[HSE] Nb6Ti2Zr (C2/m), (100) face, 9.6 Å slab: calculated band gap = 0.00 eV
[HSE] Al4CuIr3 (P4/mmm), (110) face, 6.3 Å slab: calculated band gap = 0.00 eV
[r2SCAN+rVV10] WTaSe4 (Pmma), free-standing 2D crystal, 1 monolayer: calculated band gap = 0.00 eV
[HSE] SnCuAuAg, (010) surface slab, thickness: approx. 9 Å, indexing: ordered cell, substitution: In for outermost Ag: calculated band gap = 0.00 eV
[HSE] CoCeGeH, (100) surface slab, thickness of about 10 Å, with substitution of the outermost Ce by Y: calculated band gap = 0.00 eV
[r²SCAN] HgMgS2 (Pmn2_1): calculated band gap = 1.30 eV
[HSE] Bi2SbTe4 (Imma): calculated band gap = 0.00 eV
[PBEsol+DMFT] GaRhLa (P4/nmm), (100) face, 6.4 Å slab: calculated band gap = 0.00 eV
[GGA-PBEsol] RhNi3Mo4Ti8 (Pm-3m): calculated band gap = 0.00 eV
[HSE] Ti4Au4AlTl3 (P-43m): calculated band gap = 0.71 eV
[HSE] GeS2 (Fdd2), (010) face, 9.4 Å slab: calculated band gap = 2.62 eV [experimental value: bulk GeS2 (phase not stated): band gap 3.4 eV]
[TM] Y4SiPSe2 (P2/m): calculated band gap = 0.00 eV
[HSE] Pt2LaSrP2 (P-3m1), (11-20) face, 8.3 Å slab: calculated band gap = 0.00 eV
[GGA-PBEsol] AgCaP (P-62m): calculated band gap = 0.00 eV
[HSEsol] Sn4Au3 (C2/m): calculated band gap = 0.00 eV
[HSE] AlCd2AgSe4 (I-42m), (100) face, 6.0 Å slab: calculated band gap = 2.10 eV
[HSE12s] Ni9Ti2Zr (R-3m): calculated band gap = 0.00 eV
[GGA-PBEsol] Zn4Au8FeMn3 (Pm-3m): calculated band gap = 0.00 eV
[LDA] SnCa3Ge5P6 (Cm): calculated band gap = 0.00 eV
[r²SCAN] CeLi2N2 (P-3m1): calculated band gap = 1.40 eV
[GGA-PBEsol] Pd2Te3 (P-3m1), (10-10) face, 3.5 Å slab: calculated band gap = 0.00 eV
[HSE] Nb3ZrC3 (R3m), (11-20) face, 7.9 Å slab: calculated band gap = 0.00 eV
[HISS] AgBaSi (P6_3/mmc), (11-20) face, 4.4 Å slab: calculated band gap = 0.00 eV
[LDA] Hf2ZnIn, (110) film, about 8 Å thick, with Ga for the outermost In: calculated band gap = 0.00 eV
[HSE] Rb5Cl4I (C2/m), (100) face, 6.8 Å slab: calculated band gap = 4.21 eV
[rev-vdW-DF2] GaPt3 (I4/mcm), (101) face, 11.2 Å slab: calculated band gap = 0.00 eV
[HSE] In2AgSc3 (P4/mmm), (110) face, 7.1 Å slab: calculated band gap = 0.00 eV
[GGA-PBEsol] LaNiCu2 (R3m), (11-20) surface, 6.2 Å film: calculated band gap = 0.00 eV
[TM] HfTa4Si3 (I4/mcm): calculated band gap = 0.00 eV
[r2SCAN+rVV10] L12 Ir3Ti, (111) face, 6.6 Å slab: calculated band gap = 0.00 eV
[LDA] Mg2Cd3STe4 (R3m): calculated band gap = 0.75 eV
[HSE] Al2GeTe (I-42d), (110) face, 10.5 Å slab: calculated band gap = 0.94 eV